Computed values

## Zn at a Σ = 13 (510)[001] symmetric tilt GB in body-centred cubic Mo, area per solute atom of 0.76 nm²
RPBE results
remark: the same calculation in r2SCAN missed its lab check
E_seg at the most favorable segregation site, relative to a substitutional site in bulk Mo (negative if bound): -0.52 eV